Task: estimate the PBEsol result for Rh7Ge (Pmm2, orthorhombic).
Answer: average DOS within approximately ±0.2 eV of the Fermi level 1.260 states/eV per atom

Task: estimate the r2SCAN result for Pb2HgSeTe2 (Imm2, orthorhombic).
Answer: average DOS within approximately ±0.2 eV of the Fermi level 0.285 states/eV per atom

Q: What does r2SCAN give for Mn3B4 (Immm, orthorhombic) (at p = 4 GPa)?
A: The average DOS within approximately ±0.2 eV of the Fermi level is 0.284 states/eV per atom, the spin polarization near EF is 3.60 % and the largest local spin magnetic moment μ_spin is 2.515 μ_B.
Measurements on Mn3B4 (orthorhombic, Immm) at ambient pressure find an ordered moment of 2.92 μB (for Mn, 4.2 K, Mn I site).

Q: What does r2SCAN+D3(BJ)-ATM give for Sc3Ru2Ga (P4/mmm, tetragonal) ((001)-plane biaxial strain: +2%)?
A: The average DOS within approximately ±0.2 eV of the Fermi level is 0.457 states/eV per atom, the strain-induced change in total energy is 8.860 meV atom⁻¹ and the half-trace of the in-plane stress tensor (compression negative) is 4.022 GPa.

Q: What does HSE06 give for In2BiSb (P21/m) (-0.75% biaxial strain in the (100) plane) (remark: doubtful)?
A: The average DOS within approximately ±0.2 eV of the Fermi level is 0.144 states/eV per atom.

Task: estimate the r2SCAN result for Ti3Ga4 (Immm, orthorhombic).
Answer: average DOS within approximately ±0.2 eV of the Fermi level 0.489 states/eV per atom

Task: estimate the r2SCAN+rVV10 result for LuNbCo4 (F-43m, cubic).
Answer: average DOS within approximately ±0.2 eV of the Fermi level 1.241 states/eV per atom

Task: estimate the HSE06 result for SnGe3C2 (P3m1).
Answer: average DOS within approximately ±0.2 eV of the Fermi level 0.099 states/eV per atom

Q: What does r2SCAN give for Ca2Pd6Ga (C2/m, monoclinic) (-2% uniaxial deformation along [100])?
A: The average DOS within approximately ±0.2 eV of the Fermi level is 0.335 states/eV per atom, the strain-induced change in total energy is 2.528 meV atom⁻¹ and the σ (uniaxial, tension positive) is -2.283 GPa.

Task: estimate the r2SCAN+D3(BJ) result for Pd2AgCu3 (P4/mmm, tetragonal).
Answer: average DOS within approximately ±0.2 eV of the Fermi level 0.214 states/eV per atom and relative energy E_rel (reference: I4/mmm structure) 5.84 meV atom⁻¹

Task: estimate the PBEsol result for Ag3In2Sn2 (I4mm, tetragonal).
Answer: average DOS within approximately ±0.2 eV of the Fermi level 0.315 states/eV per atom

Task: estimate the AM05 result for TiMnFePt (Pmmm).
Answer: average DOS within approximately ±0.2 eV of the Fermi level 0.794 states/eV per atom, average Fermi velocity 2.610 10⁵ m/s, spin polarization near EF -25.73 % and largest local spin magnetic moment μ_spin 2.927 μ_B

Q: What does PBEsol give for RuGe (P6/mmm, hexagonal) (same cell size and shape as FeGe)?
A: The average DOS within approximately ±0.2 eV of the Fermi level is 1.204 states/eV per atom, the elastic stiffness coefficient c11 is 509.7 GPa, the elastic stiffness coefficient c12 is 547.1 GPa, the elastic stiffness coefficient c13 is 260.2 GPa, the elastic stiffness coefficient c33 is 468.6 GPa and the elastic stiffness coefficient c44 is 94.05 GPa.

Task: estimate the HSE06 result for In4GeS3 (I4/mmm, tetragonal) (at p = 0.5 GPa).
Answer: average DOS within approximately ±0.2 eV of the Fermi level 0.223 states/eV per atom

Task: estimate the HSE12s+SOC result for CaMg (Pm-3m, cubic).
Answer: average DOS within approximately ±0.2 eV of the Fermi level 0.769 states/eV per atom, average Fermi velocity 6.673 10⁵ m/s, G_Hill 15.18 GPa, Young's modulus (Voigt–Reuss–Hill average) 37.86 GPa, elastic stiffness coefficient c11 33.50 GPa and elastic stiffness coefficient c12 20.67 GPa

Q: What does TM give for Ir3Au2 (R-3m)?
A: The average DOS within approximately ±0.2 eV of the Fermi level is 1.026 states/eV per atom.